DFT (r2SCAN) predicts that Ag at the Ni position (Ag_Ni) (site 3 of 5) in Ni12Sb3Zn in P4/mmm, tetragonal (x_Ag = 8.33%) has a density of states within about 0.4 eV of the Fermi level of 0.748 states/eV per atom.
DFT (PBEsol) predicts that Pt at the Au position (Pt_Au) in AuCoSn6 in R-3, rhombohedral (substitution level 1/4) has a density of states within about 0.4 eV of the Fermi level of 0.558 states/eV per atom.
DFT (PBEsol) gives BiMnO4 in Cmmm, orthorhombic a density of states within about 0.4 eV of the Fermi level of 0.288 states/eV per atom, a spin polarisation near the Fermi level of 6.95 % and a largest spin moment on one atom of 2.560 μB.
rev-vdW-DF2 predicts that Ag9BiIn2 in P4/mmm, tetragonal has a density of states within about 0.4 eV of the Fermi level of 0.294 states/eV per atom.
r²SCAN+D3(BJ)-ATM gives S at the F position (S_F) (site 1 of 2) in CdF6Fr2K in I4/m, tetragonal (substitution level 1/18) (remark: doubtful: the average over energy may be far from the value at the Fermi level itself, and can even change the other way) a density of states within about 0.4 eV of the Fermi level of 0.582 states/eV per atom.
optB88-vdW predicts that P at the Se position (P_Se) (site 2 of 2) in Sb2Se3Sn6Te in P-1, triclinic (substitution level 1/9) (remark: doubtful: the cells may differ in a second way, such as a distortion that only some of them made, so their differences needn't come from the stated change) has a density of states within about 0.4 eV of the Fermi level of 0.413 states/eV per atom.
DFT (PBEsol) predicts that Al3Pt4SnY2 in C222, orthorhombic has a density of states within about 0.4 eV of the Fermi level of 0.488 states/eV per atom.
HISS predicts that Sb at the Ge position (Sb_Ge) (9-fold site) in Ge3Sr5 in I4/mcm, tetragonal (substitution level 1/12) has a density of states within about 0.4 eV of the Fermi level of 0.186 states/eV per atom.
BEEF-vdW predicts that CCr2LaSi2 in P4/mmm, tetragonal (remark: doubtful: a missing or small moment may come from starting with too little spin, or none) has a density of states within about 0.4 eV of the Fermi level of 0.746 states/eV per atom.
HISS gives Cd at the Ga position (Cd_Ga) in ordered In0.5Ga0.5S in I4/mcm, tetragonal (substitution level 1/8) a density of states within about 0.4 eV of the Fermi level of 0.167 states/eV per atom.
hybrid DFT (HSE06) gives a neutral Se-site vacancy (V_Se) in La2PtSe in P6_3/mmc, hexagonal (32-atom host supercell) a density of states within about 0.4 eV of the Fermi level of 0.556 states/eV per atom.
DFT (PBEsol) gives a neutral Zn interstitial in Cr4ZnGaS8 in I-4m2 (28-atom cell) a density of states within about 0.4 eV of the Fermi level of 0.285 states/eV per atom, a spin polarisation near the Fermi level of -33.64 %, a net spin moment of the cell of 23.01 μB and a largest spin moment on one atom of 2.782 μB.
optB88-vdW predicts that a neutral Sb-site vacancy (V_Sb) in CaCuSb in P6_3/mmc, hexagonal (24-atom host supercell) has a density of states within about 0.4 eV of the Fermi level of 0.146 states/eV per atom.
rMS-RPBEl gives Zr at the Mo position (Zr_Mo) in WC-type CMo (substitution level 1/18) a density of states within about 0.4 eV of the Fermi level of 0.297 states/eV per atom.
DFT (r2SCAN) gives As at the Mn position (As_Mn) in full-Heusler Co2GeMn (x_As = 12.5%) a density of states within about 0.4 eV of the Fermi level of 0.344 states/eV per atom, a spin polarisation near the Fermi level of 52.11 %, a net spin moment of the cell of 38.26 μB and a largest spin moment on one atom of 3.360 μB.
DFT (PBEsol) predicts that CoInNiSb in Pmma, orthorhombic has a density of states within about 0.4 eV of the Fermi level of 0.702 states/eV per atom, a spin polarisation near the Fermi level of -29.68 % and a largest spin moment on one atom of 0.766 μB.
MVS predicts that a neutral Ru-site vacancy (V_Ru) (next to 4 Al, 1 Nb and 3 Ti) in Al3NbRu6Ti2 in C2/m, monoclinic (24-atom host supercell) has a density of states within about 0.4 eV of the Fermi level of 0.604 states/eV per atom.
DFT (r2SCAN) gives Ga at the Si position (Ga_Si) in CoGe2Si2W in P4/mmm, tetragonal (x_Ga = 12.5%) a density of states within about 0.4 eV of the Fermi level of 0.265 states/eV per atom.
DFT (r2SCAN) predicts that neutral antisite Zr on the Nb sublattice (Zr_Nb) in N4NbZr4 in I4/m, tetragonal (36-atom host supercell) has a density of states within about 0.4 eV of the Fermi level of 0.341 states/eV per atom.
DFT (r2SCAN) gives Hf at the U position (Hf_U) in B4MoU in Cmmm, orthorhombic (substitution level 1/4) a density of states within about 0.4 eV of the Fermi level of 0.470 states/eV per atom, a spin polarisation near the Fermi level of 19.67 % and a largest spin moment on one atom of 1.471 μB.
DFT (PBEsol) predicts that a neutral N interstitial in MgHf4Zr5 in P4/mmm (40-atom cell) has a density of states within about 0.4 eV of the Fermi level of 1.157 states/eV per atom.
AM05 gives Nb5PSi2 in Fmmm, orthorhombic a density of states within about 0.4 eV of the Fermi level of 0.525 states/eV per atom.
HISS predicts that Mg6Y2Zr in P6/mmm, hexagonal has a density of states within about 0.4 eV of the Fermi level of 0.642 states/eV per atom.
hybrid DFT (HSE06) predicts that CaCuNiSi2 in I-4m2, tetragonal has a density of states within about 0.4 eV of the Fermi level of 0.370 states/eV per atom.